Calculated properties

Crystal  Case  Theory  Remark  Result
α-cristobalite SiO2(101) with 4.9 single silanols per nm²  band of the symmetric Si-C stretch of CH3 bonded to Si (mixed with the symmetric Si-O stretch of O bonded to two Si; one mode per cell) at the reacting site before the step O-SiMe3* + AlMe2(OiPr) → O-AlMe(OiPr)* + SiMe4 (earlier: SiMe3(NMe2) binds at O-H and loses NMe2 as HNMe2), 1.6 nm² cell  r²SCAN+rVV10  -  average length of the bonds undergoing the stretching vibration 1.860 Å; Cartesian force constant of the bonded pair projected onto the bond axis 15.3 eV/Å²
β-Si3N4(0001) with surface densities of 6.0 nm⁻² for NH2 and 6.0 nm⁻² for NH  band of the antisymmetric N-H stretch of NH2 bonded to Si (one mode per cell) at the reacting site after the step N-H* + Hf(NEtMe)4 → N-Hf(NEtMe)3* + HNEtMe, 1.5 nm² cell  rev-vdW-DF2  the product may have lower forms  average length of the bonds undergoing the stretching vibration 1.023 Å
2×1-reconstructed (100) face of silicon with each row consisting of identically oriented NH2–Si–Si–H dimers  band of the Si-N stretch of NH2 bonded to Si (2 modes per cell) at the reacting site before the step N-H* + Hf(NEtMe)4 → N-Hf(NEtMe)3* + HNEtMe, 1.2 nm² cell  DFT-PBEsol  -  average length of the bonds undergoing the stretching vibration 1.751 Å
a-InGaZnO4 with 6.9 surface OH sites per nm²  band of the O-H stretch of hydrogen-bonded OH bonded to two Zn (one mode per cell) at the reacting site before the step O-H* + O-AlMe2* → (O)2AlMe* + CH4 (earlier: AlMe3 monomer binds at O-H and loses Me as CH4), 1.2 nm² cell  rev-vdW-DF2  one small patch, and a learned potential made the glass  average length of the bonds undergoing the stretching vibration 0.990 Å
bare iridium (111) substrate  band of the C-H stretch of CH3 bonded to C (the higher in wavenumber of 2 such; one mode per cell) at the reacting site after the step Pt(MeCp)Me3 → Pt(MeCp)Me2* + Me*, 1.0 nm² cell  rev-vdW-DF2  other bonds also changed, which the equation doesn't show; the product may have lower forms  average length of the bonds undergoing the stretching vibration 1.102 Å
Ru(0001) + 1/4 ML O (hcp hollows, 2×2)  band of the symmetric Ru-O stretch of O bonded to Hf and two Ru (one mode per cell) at the reacting site after the step HfCl4 → HfCl3* + Cl*, 1.0 nm² cell  DFT-PBEsol  the product may have lower forms  average length of the bonds undergoing the stretching vibration 2.181 Å